Computed values

- diamond cubic Si [Fd-3m], Sn on Si's site next to interstitial H, charge 0, spin 1/2, about C3v symmetry, nucleus: Si with 4 Si at 2.35 to 2.36 Å, 6.02 Å from the atom with the most spin, mean of 3 alike: DD-PBE0 on HSE06 geometries (remark: this charge is never the stable one; sensitive to the k-mesh) Voronoi atomic spin population ρ 0.013 electrons
- gaseous ZnEt(vinyl), name: ethyl(vinyl)zinc: B2GP-PLYP-D3(BJ)//ωB97X-D3(BJ) (remark: not checked against measurements) ionization energy without geometry relaxation 9.02 eV, adiabatic ionization energy 8.47 eV